Crystal & Space group & System & Method & Remark & Formation enthalpy [eV/atom] & expt. \\
\hline
Sr2LuNi3O8 & P4/mmm, tetragonal & - & PBE+U & - & -2.1 & - \\
BiSb3Te6 & R-3m, rhombohedral & - & r²SCAN+D4 & doubtful: it includes the strain energy of another functional's geometry & -0.2 & - \\
MoBiI & P-6m2, hexagonal & - & rev-vdW-DF2 & - & 0.3 & - \\
CrNbTe2O10 & P4 & - & GGA-PBEsol & - & -1.5 & - \\
PbCdSnH2 & P3m1, trigonal & - & GGA-PBE & doubtful: it includes the strain energy of another functional's geometry & 0.3 & - \\
Ba7CaZr8O24 & Pm-3m, cubic & - & GGA-PBE & - & -3.3 & - \\
GST & Cm, monoclinic & - & PET-OMat-S (machine-learned potential) & - & -0.1 & Ge2Sb2Te5 (layered tetradymite-like, P-3m1): formation enthalpy -96.16 kJ/mol (298 K, silver-saturated, extrapolated from 455-505 K, EMF of galvanic cells) \\
TaTi3C4 & P-43m, cubic & - & GGA-PBE & doubtful: it includes the strain energy of another functional's geometry & -0.2 & - \\
HfSiC2 & P3m1, trigonal & ordered, space group P3m1, 38% unlike pairs & GGA-PBEsol & doubtful: it includes the strain energy of another functional's geometry & -0.1 & - \\
HfMoCN & P3m1 & - & optB88-vdW & doubtful: it includes the strain energy of another functional's geometry & -0.9 & - \\
ordered GeS0.5Se0.5 & Cc, monoclinic & - & PW91 & doubtful: it includes the strain energy of another functional's geometry & -0.3 & - \\
ZrTa7C8 & I4/mmm, tetragonal & - & MACE-MPA-0 (machine-learned potential) & - & -0.7 & - \\
ordered Mg0.25Zn0.75S & Pmm2, orthorhombic & - & LAK & - & -1.3 & - \\
SnSi6C7 & R3m, rhombohedral & - & GGA-PBE & - & 0.0 & - \\
Eu2GaAl2Ge4 & Cmce & - & PBE+U & - & -0.4 & - \\
Mn3WO6 & R3, rhombohedral & - & r²SCAN+rVV10 & doubtful: it includes the strain energy of another functional's geometry & -2.2 & - \\
V2InSe2O10 & P1, triclinic & - & PBE+U & - & -1.6 & - \\
LaSc4InN6 & C2/m, monoclinic & - & GGA-PBEsol & - & -1.5 & - \\
BaSrHfZrO6 & Pmmm, orthorhombic & - & GGA-PBEsol & - & -3.4 & - \\
Ti2Nb3CN4 & Immm, orthorhombic & - & GGA-PBE & - & -1.4 & - \\
ScAl2N3 & Cm, monoclinic & - & GGA-PBEsol & - & -1.6 & - \\
RhCuAl & Fmmm, orthorhombic & - & MACE-MPA-0 (machine-learned potential) & - & -0.2 & - \\
HgMg3S3Te & Cm & - & GGA-PBEsol & - & -1.0 & - \\
Rb2SnBr3I3 & Fmm2, orthorhombic & - & r2SCAN meta-GGA & doubtful: it includes the strain energy of another functional's geometry & -1.3 & - \\